Computed values

At the HSE06 at r2SCAN's lattice level, a complex of N at the O position and S at the O position in monoclinic HfO2 (C1-symmetric defect at the 3-fold O site, q = +1) shows a length of the defect's N-S bond of 1.712 Å.